Simulation summary

Formula  Space group  Case  Method  Computed band gap [eV]  measured
Zr$_2$HfS$_2$Se$_4$  P3m1, no. 156  -  HSE06+D3(BJ)  0.80  -
Cs4ZnAs2  R-3m  -  DFT (PBEsol)  0.72  -
In$_3$Ni$_2$  P-3m1, no. 164  uniaxial strain ε = -1.6% along [11-20]  DFT (PBEsol)  0.00  -
AgScGeS4  I-4  on the lattice of AgAlGeS4  HSE06 hybrid DFT  2.69  -
PtCaCN  P4/nmm, no. 129  -  HISS  0.00  -
LaLi$_3$As$_2$  P-3m1, no. 164  in the Li$_3$LaSb$_2$ lattice  r2SCAN meta-GGA  1.04  -
Mg2SiO4  P-3m1  +2.4% uniaxial strain along [11-20]  r2SCANh  6.43  unstrained Mg2SiO4 (forsterite, Pnma): band gap = 8.7 eV (300 K, normal-incidence specular reflectance)
TiCdTeO$_6$  P312, no. 149  -  DFT-LDA  2.01  -
InZr$_2$Mg  Fmmm, no. 69  -  DFT (PBEsol)  0.00  -
enargite-type Cu$_3$PS$_4$  -  ε$_{biax}$ = +1.6% in the (001) plane, all other strains zero  v2-sregTM  1.16  -
AlB$_2$N$_2$P  I-4m2, no. 119  uniaxial strain ε = +1.5% along [110]  HSE06 hybrid DFT  2.07  -
AlGaN$_2$  R3m, no. 160  (10-10)-plane biaxial strain: +1%  optB88-vdW  2.48  -